Calculated properties

Crystal  System  Method  Remark  Shortest bond length between an F atom of the adsorbate and an Hf atom of the surface [Å]  Shortest bond length between an Mo atom of the adsorbate and an O atom of the surface [Å]  Largest Δd(Mo-F) on adsorption [Å]
MoF$_{6}$ on the fluorinated (001) surface of monoclinic HfO$_{2}$ carrying 7.6 bridging F atoms per nm²  0.95 intact molecules per nm²  r2SCAN+rVV10  partly dissociated, with a bond stretched by over 18%; one of several forms of this termination; the surface is metastable, as it has a lower form; at best metastable, as a reacted form is lower in r2SCAN+rVV10  2.15  1.84  0.343